diamond cubic Si [Fd-3m], Sb on Si's site next to a vacancy of Si, charge 0, spin 1/2, about Cs symmetry, nucleus: Si with 3 Si at 2.34 to 2.35 Å and 1 Sb at 2.59 Å, 6.02 Å from the atom with the most spin by DD-PBE0 on HSE06 geometries (remark: the ground state is unsure; the isotropic part lacks core polarization) → isotropic hyperfine constant a(²⁹Si) -14.1 MHz, anisotropic part b of the silicon-29 hyperfine interaction (where A∥ = a + 2b) -5.05 MHz
α-quartz silica, Zn dopant on a Si site, charge -1, spin 1/2, about C2 symmetry, nucleus: Si with 4 O at 1.58 to 1.63 Å, 1.58 Å from the atom with the most spin, mean of 2 alike by PBEsol on HSE06 geometries (remark: the isotropic part lacks core polarization) → isotropic hyperfine constant a(²⁹Si) 8.97 MHz, anisotropic part b of the silicon-29 hyperfine interaction (where A∥ = a + 2b) -0.64 MHz
beta-silicon nitride [P63/m, #176], complex of a B dopant on a Si site and a C dopant on a N site, charge +1, spin 1/2, on the N site with 3 Si at a mean 1.73 Å, about C1 symmetry, nucleus: Si with 3 N at 1.71 to 1.73 Å and 1 C at 1.88 Å, 1.88 Å from the atom with the most spin by PBEsol on HSE06 geometries (remark: the isotropic part lacks core polarization) → isotropic hyperfine constant a(²⁹Si) 20.2 MHz, anisotropic part b of the silicon-29 hyperfine interaction (where A∥ = a + 2b) -1.78 MHz
4H-silicon carbide, complex of a B dopant on a Si site and an O dopant on a C site, 4H polytype, charge 0, spin 1/2, on the hexagonal site of C and the quasi-cubic site of Si, about Cs symmetry, nucleus: Si with 4 C at 1.88 to 1.90 Å, 2.64 Å from the atom with the most spin, mean of 2 alike by r2SCAN on HSE06 geometries (remark: the isotropic part lacks core polarization) → isotropic hyperfine constant a(²⁹Si) -43.1 MHz, anisotropic part b of the silicon-29 hyperfine interaction (where A∥ = a + 2b) -1.88 MHz
zinc-blende Si0.5Ge0.5, complex of a B dopant on a Ge site and a Si vacancy, an ordered alloy, charge 0, spin 1/2, about Cs symmetry, nucleus: Si with 4 Ge at 2.40 to 2.41 Å, 6.06 Å from the atom with the most spin by DD-PBE0 on HSE06 geometries (remark: the isotropic part lacks core polarization) → isotropic hyperfine constant a(²⁹Si) -12.8 MHz, anisotropic part b of the silicon-29 hyperfine interaction (where A∥ = a + 2b) -1.68 MHz